Simulation summary

According to RPBE+D4, Co diffusion along the coincidence interface of Cu(111) with two sheets of graphene (matched at 12:13 surface cells, rotated by 16.1°, graphene strained by -1.5% and -1.5%) (remark: the same calculation in r2SCAN missed its lab check; an idealized interface; its electronic state is unsure; its dispersion energy is unsure) has a diffusion barrier of the Co interstitial or interstitialcy along [-101] of 0.24 eV and a diffusion barrier of the Co interstitial or interstitialcy along [1-21] of 0.24 eV.
At the DD-PBE0 on HSE06 geometries level, Ni on Sn's site in rutile SnO2 (space group P42/mnm) (charge +1, spin 1/2, about C2v symmetry, nucleus: Sn with 6 O at 2.05 to 2.11 Å, 4.13 Å from the atom with the most spin, mean of 4 alike) shows a net unpaired spin inside the atomic Voronoi polyhedron of 0.000 electrons.
At the r2SCAN meta-GGA level, a Si dangling bond (backed by two Si and one O) near the interface of HfSiO4 on Si(001) (0.7 Å into the Si from interface 1, the upper (001) face of Si against HfSiO4, total charge -1, reaction: Si-H + H in a bond of the channel → bare Si + H2) (remark: one path at one site in one model; the bonds that change differ from those named; the H2 is bound to the site; the reactants have a lower arrangement; the same calculation in HSE06 missed its lab check) shows an E_a (forward) of 0.82 eV and a reaction energy ΔE_r (E_FS − E_IS) of 0.68 eV.
At the RPBE-D3//r²SCAN+rVV10 level, B2H6 on C-type (bixbyite) Y2O3(111) after fluorination to 3.1 bridging F per square nanometre (molecular adsorption, coverage 0.52 nm⁻²) (remark: not checked against measurements; at best metastable, as a reacted form is lower in r2SCAN+rVV10) shows an adsorbate binding energy E_b (more negative = stronger binding) of -0.50 eV.
According to HSE06 hybrid DFT, Ba on Hf's site next to a vacancy of O in monoclinic HfO2 (space group P21/c) (charge -1, spin 1/2, on the O site with 3 Hf at a mean 2.08 Å, about C1 symmetry) has a total net spin on barium atoms of 0.17 electrons, a total net spin on hafnium atoms of 0.53 electrons and a total net spin on oxygen atoms of 0.30 electrons.
At the transition-state theory on RPBE with PBEsol's prefactor level, Mo on Rh(111)-supported pseudomorphic bilayer Co (one adatom) (remark: not checked against measurements; it's partly embedded in the top layer; functionals disagree on its spin; the added element's arrangement is assumed; the prefactor is assumed, and may be tenfold off) shows an exchange rate per path with a surface atom at 25 °C of 21000 s⁻¹, an exchange rate per path with a surface atom at 100 °C of 990000 s⁻¹, an exchange rate per path with a surface atom at 250 °C of 7.8e+07 s⁻¹ and an exchange rate per path with a surface atom at 400 °C of 8.7e+08 s⁻¹.
At the HSE06 hybrid DFT level, Cr replacing Al (Cr_{Al}) in AlN (charge -2, spin 5/2, about C3v symmetry, nucleus: Cr with 4 N at 2.13 to 2.15 Å, part of the defect and with the most spin) shows a net unpaired spin inside the atomic Voronoi polyhedron of 4.216 electrons, an atomic s spin population ρ_s (PAW sphere) of 0.033 electrons, a l = 1 component of the spin population in the atom's PAW sphere of 0.088 electrons and a d-orbital spin population in the atom's PAW sphere of 3.848 electrons.
According to HSE06 on r²SCAN geometries, an In atom (bonded to 6 O at 2.13 to 2.38 Å) in In2O3 (amorphous) (melt-quench model no. 5, without defects) (remark: such values missed their lab check, which had only other elements; a learned potential made the glass) has a ¹¹⁵In NQCC (C_Q) of 176 MHz.
According to RPBE//r²SCAN+rVV10, the reaction Hf* + 4 F* + 4 SiI4(g) → HfI4(g) + 4 SiFI3(g) at the added Hf atom (originally bonded to 6 F) on HfF4(100) with one added HfF4 unit (surface area of 1.52 nm² per cell) (remark: r2SCAN+rVV10 missed its lab check on which materials etch) has an overall reaction energy per atom removed of -0.57 eV.
According to ωB97M-V//r²SCAN+rVV10, CHF3 adsorbed on fluorinated anatase TiO2(101), with 5.2 terminal F and 5.2 bridging F per nm² (coverage 0.86 per nm², intact) (remark: not checked against measurements) has an adsorbate binding energy E_b (more negative = stronger binding) of -0.23 eV.
According to RPBE, CF adsorbed on bare cubic TaN(100), distorted (coverage 0.65 per nm², reacted: split into C (on N and Ta) and F (on Ta), 1 C-F bond opened) (remark: the same calculation in r2SCAN+rVV10 missed its lab check; the thin slab distorts; the surface is metastable, as it has a lower form; other products may be lower) has a reactive chemisorption energy, gas-phase reference (negative = exothermic) of -6.62 eV.
At the r²SCAN+rVV10//rev-vdW-DF2 level, the reaction Ru(acac)2(CO)2* → Ru(acac)2(CO)* + CO* on Al-terminated RuAl(100) precovered with 14.9 Al per nm² (1.61 nm² cell, acac: acetylacetonate) (remark: the same calculation in rev-vdW-DF2 missed its lab check on clean surfaces' barriers; the layer is metastable) shows a saddle-point energy with respect to the gaseous reactant of -0.60 eV.
According to r²SCAN+rVV10, the etch step (*Si)3SiH + Br(g) → (*Si)3Si• + HBr(g) (Br• taking H) on Si(111), with one H on each top Si atom (1.15 nm² cell) (remark: without the halogen atom's spin-orbit coupling) has a ZPE correction to the reaction energy (separated reactants → separated products) of -0.05 eV.
According to harmonic transition-state theory on optB88-vdW//rev-vdW-DF2, dissociation of surface-bound cyclo[C(CH)CCHCHCH] into cyclo[C(CH)CCCHCH]* and H* on Ni2Al3(10-11) terminated by Al (remark: the same calculation in rev-vdW-DF2 missed its lab check on barriers) has a log10(k_1/s⁻¹), forward step, T = 200 °C of 1.0, a log10(k_1/s⁻¹), forward step, T = 300 °C of 3.1, a log10(k_1/s⁻¹), forward step, T = 400 °C of 4.6 and a log10 k_b (s⁻¹ per site, unit coverages) at 300 °C of 2.1.
According to harmonic transition-state theory on rev-vdW-DF2, the reaction TiF4* → TiF3* + F* on Al-terminated Al3Ti(110) precovered with 5.7 C2H5 per nm² (1.4 nm² cell) (remark: this method missed its lab check on clean surfaces' barriers; the surface itself rearranges; the layer rearranges into a higher form than its reference, and a lower one may exist; an adsorbed state may be short-lived; the barrier may be too high, as the path starts above the reactants' lowest state; the saddle has no imaginary mode on a rigid slab; may be too fast, as any rise to the separated fragments isn't counted) has a log10(k_1/s⁻¹), forward step, T = 200 °C of 5.4, a log10(k_1/s⁻¹), forward step, T = 300 °C of 6.7 and a log10(k_1/s⁻¹), forward step, T = 400 °C of 7.5.
At the r2SCAN meta-GGA level, vanadium diffusion via vacancies in cubic AlNi (space group Pm-3m) (occupying the Ni lattice site, associated with a missing Ni atom) (remark: not checked against measurements; an upper bound; activation energies built on it missed their lab check) shows a migration energy for three-dimensional diffusion of 2.90 eV and a highest transition-state energy among the impurity hops, referenced to the ground-state impurity–vacancy complex of 2.46 eV.
According to transition-state theory with Eckart tunneling on r²SCAN-D4//ωB97X-D3(BJ), the gas-phase oxidative addition Cu(hfac) + SiH2Cl2 → Cu(SiH2Cl)(hfac)Cl (hfac: hexafluoroacetylacetonate) (remark: the same calculation in ωB97M-V missed its lab check on rates; needs a change of spin, so may be far slower; may be far slower at low pressure; a path in another spin may be far faster) has a decadic logarithm of the infinite-pressure rate coefficient in cm³ s⁻¹ molecule⁻¹ for the triplet route at 100 °C of -30.9, a decadic logarithm of the infinite-pressure rate coefficient in cm³ s⁻¹ molecule⁻¹ for the triplet route at 200 °C of -27.3, a decadic logarithm of the infinite-pressure rate coefficient in cm³ s⁻¹ molecule⁻¹ for the triplet route at 300 °C of -25.0 and a decadic logarithm of the infinite-pressure rate coefficient in cm³ s⁻¹ molecule⁻¹ for the triplet route at 400 °C of -23.4.
According to optB88-vdW//rev-vdW-DF2, Me-amd* + SiH2* formation from SiH2N(C(CH3)(NCH3))(CH3)* on (110)-oriented, Co/Si-terminated CoSi2 (Me-amd: N,N'-dimethylacetamidinate) (remark: not checked against measurements) has a Δ_rE for separately adsorbed species of -0.06 eV.
According to r²SCAN on r²SCAN+rVV10 geometries, the adsorbed product of the step O-H* + WF6 → O-WF5* + HF on amorphous Al2O3 surface with OH at an areal density of 7.2 nm⁻² (areal coverage of 0.90 per square nanometer) (remark: one small patch, and a learned potential made the glass; the surface is metastable, as it has a lower form; the product may have lower forms) has an adsorbate-induced vacuum level shift relative to the adsorbate-free surface of 0.95 eV.
At the r²SCAN with a full core hole level, the O atom (of those within 4 Å) whose 1s level changes most at an O vacancy (charge +2) in amorphous InGaZnO4 generated with a cooling rate of 3 K/ps (remark: such values missed their lab check; a learned potential made the glass; some sites aren't minima in HSE06; some sites include a lasting rearrangement of the glass) shows a mean O K-edge XAS centroid shift over 38 sites, relative to the same atom in the defect-free structure of -0.09 eV, a lowest value over 38 sites of the oxygen K-edge X-ray absorption centroid shift, referenced to the same atom without the defect of -0.52 eV, an O K-edge absorption centroid shift relative to the same atom without the defect, maximum over 38 sites of 0.24 eV, a site-to-site variation in the centroid shift of the oxygen K-edge absorption spectrum (1σ, 38 sites) of 0.19 eV, a mean O K-edge XAS centroid shift for the 4 sites bonded to 2 In and 2 Ga, relative to the same atom in the defect-free structure of 0.03 eV and a ΔE_centroid(O K-edge), defect minus pristine at the same atom, mean of 5 sites bonded to 2 In, 1 Ga and 1 Zn of -0.15 eV.
According to LAK ΔSCF on r²SCAN geometries, an O atom (of a hydroxyl; neighbours Ga at 1.93 Å (which has 4 O), In at 2.21 Å (5 O); H at 0.974 Å; 0.97 Å from the defect) at interstitial H (charge +1; as a hydroxyl; nearest metals Ga at 2.4 Å, Ga at 2.6 Å, In at 2.6 Å, Zn at 2.8 Å and In at 3.3 Å) in amorphous 1:4:1 indium-gallium-zinc oxide (remark: a learned potential made the glass; includes a lasting rearrangement of the glass; without the cell's charged background, about 0.2 eV higher per unit of positive charge) has a core-electron binding energy shift ΔCEBE of O 1s from the O mean in the defect-free film of 1.72 eV.
According to RPBE//r²SCAN+rVV10, the reaction N(g) → N(surface) on N/Ru(10-10) with 8.7 N atoms nm⁻² adsorbed on the originally clean surface (surface area of 0.92 nm² per cell) (remark: r2SCAN+rVV10 missed its lab check; r2SCAN+rVV10's magnetism here may be an artefact) has an integral reaction energy at this coverage, averaged from zero coverage of -5.22 eV.
According to RPBE on r²SCAN+rVV10 geometries, the short-circuited Pt/o-Hf0.5Zr0.5O2/Pt heterostructure (polar Pca2_1 phase, all layers (111)-oriented) (6 cation planes thick, ordered alloy, fcc Pt strained to fit the film, abrupt single-domain model, polarization counted from cubic fluorite, with 1/2 H added for each outermost cation at its top interface, polarized toward the top interface) (remark: not checked against measurements; an electrode reconstructed; an electrode reconstructed in the reference capacitor; includes any change in the interface's reconstruction) has an energy change from the stoichiometric interface, relative to H2 at 0 K, uncorrected of 0.15 eV per H added.
At the r²SCAN+rVV10 level, a gain peak (mostly the bend of NH bonded to two Si; the lower in wavenumber of 2 such) in the infrared difference spectrum (after less before, reacting groups only, field normal to the surface, 20 cm-1 line width) of the step N-H* + B2H6 → N-B2H5* + H2 on β-Si3N4(0001) with 6.0 NH2 and 6.0 NH per nm² (1.5 nm² cell) (remark: not checked against measurements; the product may have lower forms) shows an infrared intensity per cell of a single line as high as the gain peak of 11 km/mol.
According to r²SCAN-D4/SMD//B3LYP-D4, aqueous Si-Ge scission with HF as the etching species (SiH2(GeH3)-GeH3 cluster for SiGe) (explicit solvation by 2 further H2O, 1 mol dm⁻³ etchant, by an associative mechanism) (remark: this method missed its lab check; the change with temperature is unreliable; ωB97M-V's barriers for Ge and SiGe are far above those from measured etch rates) has a base-10 logarithm of the per-bond Eyring rate in s⁻¹ at 80 °C and an etchant concentration of 1 mol L⁻¹ of -3.3.
At the HISS level, an O–vacancy defect pair (O_{As}–V_{As}) in AsGa (total magnetic moment 0 μB for q = 0 and 1 μB for q = -1) (remark: one charge is never the lowest (negative U); the same atoms are lower as another defect; such values missed their lab check) shows a vertical optical ionization energy, electron to the conduction band, initial charge state -1 of 0.68 eV and an E_em for hole capture at q = -1 (vertical, if radiative) of 1.04 eV.
According to HISS, an O vacancy with added N near the interface of amorphous HfO2 on amorphous In3GaZn2O8 (0.5 Å into the amorphous In3GaZn2O8 from interface 2) (remark: one site in one model; includes a wider rearrangement of the stack; the same calculation in HSE06 missed its lab check) has a thermodynamic transition level ε(+4/+1) relative to the valence band maximum of amorphous In3GaZn2O8 of 1.84 eV.
At the DFT (PBEsol) level, the band of the skeletal bend at N bonded to two C and two Ir (mixed with the rock of CH3 bonded to N; the highest in wavenumber of 3 such; one mode per cell) at the reacting site after the step Ti(NMe2)4 → Ti(NMe2)3* + NMe2* on uncovered (111) face of iridium (in-plane cell area of 1.0 nm²) (remark: such values missed their lab check in r2SCAN+rVV10; the product may have lower forms) shows a harmonic normal-mode frequency of 515 1/cm.
According to DD-PBE0 on HSE06 geometries, Co replacing Ga (Co_{Ga}) in GaN (charge +1, spin 5/2, about C3v symmetry, nucleus: Ga with 4 N at 1.94 to 1.96 Å, 5.2 Å from the atom with the most spin) has a C_Q(⁶⁹Ga) of 5.50 MHz and a net unpaired spin inside the atomic Voronoi polyhedron of -0.001 electrons.
According to HSE06 hybrid DFT, Cd on In's site next to Cd on In's site in zinc-blende InP (space group F-43m) (charge -1, spin 1/2, about C2v symmetry, nucleus: In with 4 P at 2.52 to 2.57 Å, 2.52 Å from the atom with the most spin, mean of 2 alike) (remark: probably depends on the cell's size; the isotropic part lacks core polarization) has an isotropic part of the ¹¹⁵In hyperfine interaction of -79.0 MHz and a ¹¹⁵In anisotropic HF coupling A_aniso (A∥ = A_iso + 2A_aniso) of -1.65 MHz.
According to TASK on r²SCAN geometries, niobium-doped rutile GeO2 (P42/mnm), 6.25% Ge-site substitution, 2.2×10²¹ cm⁻³ (periodic charge-neutral doping, pristine r2SCAN lattice constants, SOC not included) (remark: not checked against measurements) has a M_tot per dopant of 1 Bohr magnetons, a Nb local moment of 0.82 Bohr magnetons and a magnetic moment on the atoms neighboring Nb of -0.12 Bohr magnetons.
According to r2SCAN meta-GGA, an added Pd atom in a-Si3N4 (charge state 0, averaged over cells) (remark: not checked against measurements; a learned potential made the glass; the guest binds to a flaw of the glass in some cells; the glass settles at the lowest site, which raises the barrier) has a barrier to diffuse 10 Å from its lowest-energy site of 2.89 eV.